transition-state theory on rev-vdW-DF2//r²SCAN+rVV10 gives the reaction MoO2Cl2 → MoO2Cl2* (between the inhibitors) at a full inhibitor layer of octylphosphonic acid (bound by OctPO3H2 → PC8H18O3* + ½ H2; 5.9 per nm²), less one molecule per cell, on pristine Mo(110) (in-plane cell area 1.54 nm², pressure of the gas 10 Pa) (remark: not checked against measurements; a product has no bond to the surface, and might desorb; from a constrained structure, not a true saddle; other bonds change too; the reference layer relaxed to a lower form; the top may be a constrained point on the way into the layer; with estimated vibrations) a log10 of the net rate per site in s⁻¹, ignoring competing reactions (250 °C) of -8.1, a log10 of the net rate per site in s⁻¹, ignoring competing reactions (400 °C) of -6.5 and a log10 of the net rate per site in s⁻¹, ignoring competing reactions (550 °C) of -5.4.
transition-state theory on rev-vdW-DF2//r²SCAN+rVV10 predicts that the reaction MoO2Cl2 → MoO2Cl* + Cl* (opening one of the surface's Si-Ge bonds) on Si$_{0.5}$Ge$_{0.5}$(100)(2×1) at 1 ML H coverage (one H on each dimer atom) (in-plane cell area 1.22 nm², pressure of the gas 10 Pa) (remark: this method missed its lab check on sticking probabilities; one random arrangement of the alloy; with estimated vibrations) has a log10 of the rate constant of the reaction from the adsorbed state in s⁻¹ (250 °C) of -1.2.
transition-state theory on r²SCAN+rVV10 gives the reaction Ru(C5H5)Et(CO)2* + H2 → RuHEt(CO)2* + CpH on amorphous Si3N4 with 4.3 NH2 and 4.3 NH per nm², carrying the product of RuCpEt(CO)2 → RuC9H10O2* (with new covalent bonds) (1.16 nm² cell, gas at 10 Pa) (remark: not checked against measurements; its edge-sharing tetrahedra may be unusually reactive; one patch of a glass that a learned potential made; the reference surface relaxed to a lower form; the slab has a lower form) a log10 of the net rate per site in s⁻¹, ignoring competing reactions (150 °C) of -16.6, a log10 of the net rate per site in s⁻¹, ignoring competing reactions (250 °C) of -12.8, a log10 of the net rate per site in s⁻¹, ignoring competing reactions (350 °C) of -10.2 and a log10 of the net rate per site in s⁻¹, ignoring competing reactions (450 °C) of -8.3.
rev-vdW-DF2//r²SCAN+rVV10 predicts that the reaction O-[C4H12NSi]* + MoCl5 → O-MoCl4* + [C4H12NSi]Cl at a full inhibitor layer of bis(dimethylamino)dimethylsilane (bound by SiMe2(NMe2)2 + H* → SiC4H12N* + C2H7N; 2.0 per nm²), less one molecule per cell, on model native oxide of Mo: a-MoO$_{3}$, 4.1 OH nm⁻² (simulation cell cross-section 1.46 nm²) (remark: not checked against measurements; one patch of a glass that a learned potential made) has a reaction energy (from the separated reactants to the adsorbed products) of -0.31 eV and a reaction energy (from the separated reactants to the separated products) of 0.25 eV.
optB88-vdW//r²SCAN+rVV10 gives the reaction SiMe2Cl2 → SiC2H6Cl* + Cl* (SiMe2Cl2 = dichlorodimethylsilane) on bare Cu(111) (0.88 nm² cell) (remark: not checked against measurements) a reaction energy (from the separated reactants to the adsorbed products) of -0.75 eV.
optB88-vdW//r²SCAN+rVV10 gives MoCl5 adsorbed on a full inhibitor layer of phenol (bound by phenol → C6H5O* + ½ H2; 5.6 per nm²) on bare TiN(100) (1.78 nm² cell) (remark: not checked against measurements; its electronic state is in doubt; the adsorbed precursor is ionized, so this holds only at about one per cell) a molecular adsorption energy (negative if bound) of -1.28 eV.
transition-state theory on rev-vdW-DF2//r²SCAN+rVV10 gives the reaction O-H* + RuCp2 → O-Ru(C5H5)* + CpH (RuCp2 = bis(cyclopentadienyl)ruthenium) on hydroxylated rutile SnO$_{2}$(110) with terminal and bridging OH at 4.7 and 4.7 per nm² respectively (in-plane cell area 1.29 nm², pressure of the gas 10 Pa) (remark: not checked against measurements; other bonds change too; sensitive to the slab's thickness) a Arrhenius activation energy of desorption of the gaseous product (250 °C) of 1.12 eV and a log10 of the rate constant of desorption of the gaseous product in s⁻¹ (250 °C) of 7.3.
r²SCAN+rVV10 gives the reaction CHO2* + H2O → HCOOH + OH* at a full inhibitor layer of HCOOH (bound by HCOOH + OH* → CHO2* + H2O; 6.7 per nm²) on a-HfO$_{2}$ with an OH site density of 6.7 sites/nm² (simulation cell cross-section 1.19 nm²) (remark: this method missed its lab check on layers' densities and losses; a higher saddle may lie on the way; an unconfirmed saddle; one patch of a glass that a learned potential made) an activation barrier (from the adsorbed state) of 1.19 eV and a transition-state energy (relative to the separated reactants) of 0.40 eV.
r²SCAN+rVV10 predicts that the reaction HfCl4 → HfCl3* + Cl* on β-Mo$_{2}$N-type W$_{2}$N(001), tetragonal, bare (simulation cell cross-section 1.46 nm²) (remark: not checked against measurements; a structure isn't fully relaxed; the slab has a lower form) has a reaction energy (from the separated reactants to the adsorbed products) of -4.01 eV.
rev-vdW-DF2//r²SCAN+rVV10 gives the reaction Mo(NMe2)4 → C8H23MoN4* + H* (by C-H scission; Mo(NMe2)4 = tetrakis(dimethylamido)molybdenum) at a full inhibitor layer of butanethiol (bound by BuSH → C4H9S* + ½ H2; 6.1 per nm²), less one molecule per cell, on bare W(110) (1.48 nm² cell) (remark: not checked against measurements; from a constrained structure, not a true saddle; the reference layer relaxed to a lower form) a transition-state energy (relative to the separated reactants) of 3.96 eV, an activation barrier (from the adsorbed state) of 4.47 eV and a shift of the transition-state energy by the inhibitor (inhibited less uninhibited surface, each at its best site) of 7.79 eV.
transition-state theory on r²SCAN+rVV10 gives the reaction F* + MoOCl4 → MoOFCl4* (bound by one of its O in the place of that F) on amorphous SiO2 with 4.1 F per nm² (1.45 nm² cell, gas at 10 Pa) (remark: this method missed its lab check on sticking probabilities; one patch of a glass that a learned potential made; the slab has a lower form; with estimated vibrations) a log10 of the prefactor of the reaction from the adsorbed state in s⁻¹ (250 °C) of 12.1 and a log10 of the rate constant of the reaction from the adsorbed state in s⁻¹ (250 °C) of -1.6.
transition-state theory on optB88-vdW//r²SCAN+rVV10 gives the reaction O-H* + Hf(MeCp)2Me(OMe) → O-Hf(MeCp)2(OMe)* + CH4 (Hf(MeCp)2Me(OMe) = methoxo(methyl)bis(methylcyclopentadienyl)hafnium) on 4H-SiC(0001), with one OH on each top Si atom (0.98 nm² cell, gas at 10 Pa) (remark: r2SCAN+rVV10 missed its lab check on sticking probabilities; on the hexagonally stacked one of this polytype's two terraces; the saddle may be that of another motion) a Arrhenius activation energy of the reaction from the adsorbed state (250 °C) of 1.14 eV, a log10 of the rate constant of the reaction from the adsorbed state in s⁻¹ (250 °C) of -0.6, a log10 of the reverse rate constant in s⁻¹ (250 °C) of -4.6 and a log10 of the reaction probability per collision (250 °C) of -10.5.